Calculated properties

PBEsol run on Bi2Li (010) [Cmcm], 22.9 Å thin film finished: γ_surf = 0.53 J m⁻²
HSE06 run on YScInN3 [Imm2], (010) surface, 4.7 Å film finished: conduction band minimum below the vacuum level = 2.02 eV
WC run on BN [F-43m], (110) surface, 7.6 Å film finished: ionisation energy = 6.48 eV
PBE+D3(BJ) run on 3R-MoSe2, freestanding sheet, 2 layers thick (remark: doubtful) finished: ionisation energy = 5.05 eV
PBE0@PBE run on Bi3S2SbTe4 [Cm], freestanding sheet, 1-layer slab finished: calculated smallest direct gap = 2.288 eV
PBEsol run on B2 CoFe (110), 11.9 Å thin film finished: magnetic moment = 2.22 μ_B/atom
LDA (VWN) run on Hf2NP [R-3m], C substituting for N, 25% C finished: density of states N(E) averaged over approximately E_F ± 0.4 eV = 0.266 states/eV per atom
vdW-DF-cx run on beta-Cl2Mg [P-3m1] finished: G_VRH = 13.20 GPa, Hill Young's modulus E_H = 32.40 GPa, elastic stiffness coefficient c11 = 66.17 GPa, elastic stiffness coefficient c12 = 14.88 GPa, elastic stiffness coefficient c13 = 6.05 GPa, elastic stiffness coefficient c33 = 21.09 GPa
PW91 run on AlGaP2 (11-20) [R3m], 5.8 Å thin film finished: ionisation energy = 5.60 eV
PBE run on HfO4Sn (001) [P2/c], 5.3 Å thin film finished: average nearest-neighbor distance = 2.060 angstrom, slab thickness d between the centres of the outermost atoms = 3.641 angstrom, shortest interatomic distance d_min = 2.054 angstrom
PBEsol run on Co2CuS4 [I4_1/amd], Ag-for-Cu substitution (Ag_Cu), 1/4 substitution finished: a-axis lattice constant = 6.640 angstrom, unit-cell parameter c = 9.409 angstrom, mean distance between the dopant and its 4 nearest neighbours = 2.361 angstrom, atomic volume change ΔΩ/Ω_0 = 2.204 %
LDA run on C54 Si2Ti (010) [Fddd], 6.1 Å thin film (remark: doubtful: it includes the strain energy of another functional's geometry) finished: γ_surf = 2.31 J m⁻²
PBE run on CGe4Sn [P3m1], neutral vacancy on the C sublattice (V_C), 24 atoms per supercell finished: average outward displacement of the defect's nearest neighbors = -1.185 angstrom, largest displacement of a host atom = 1.185 angstrom
r2SCAN run on AsB3GaN3 [Cm], freestanding sheet, 1-layer slab (remark: doubtful) finished: conduction band minimum below the vacuum level = 2.66 eV
RPBE run on AuAgAl [R3m], (11-20) surface, 7.4 Å film finished: WF = 4.30 eV
PET-OMat-S (machine-learned potential) run on BiBr3 [C2/m] (remark: doubtful: it includes the strain energy of another functional's geometry) finished: formation energy per atom = -0.91 eV per atom; vs expt.: BiBr3 (P21/c): formation enthalpy = -276 kJ/mol (298 K)
PBEsol run on CuZn [R-3m], neutral Cu-on-Zn antisite, 32-atom cell, Cu-rich finished: energy of formation = -0.14 eV
PET-MAD-S 1.6 (machine-learned potential) run on MnP-type IrSi [Pnma], (100) surface, 5.6 Å film finished: γ_surf = 2.68 J m⁻²
PBE run on S2Se2TiZr [Pm], freestanding sheet, 2 layers thick finished: WF = 5.43 eV
r2SCAN run on Si2GeC [P-4m2] (remark: doubtful: it includes the strain energy of another functional's geometry) finished: enthalpy of mixing ΔH_mix from the F-43m end members SiC and SiGe = 457.9 meV/atom
r2SCAN run on rock salt NZr finished: density of states N(E) averaged over approximately E_F ± 0.2 eV = 0.322 states/eV per atom, mean Fermi speed = 10.51 10⁵ m/s
PBE run on cubic AlP (110), 17.5 Å thin film finished: conduction band minimum below the vacuum level = 4.52 eV
PBE run on Te4TiW, freestanding sheet finished: calculated band gap = 0.00 eV
PBEsol run on CV2 [P-3m1], neutral O at an interstitial site (O_i), 27 atoms per supercell finished: density of states N(E) averaged over approximately E_F ± 0.4 eV = 0.539 states/eV per atom